First-principles data

compound; case; functional; adsorption energy of H by r2SCAN [eV]
beta-brass (CuZn); (1 1 0) surface plane; r2SCAN; -0.207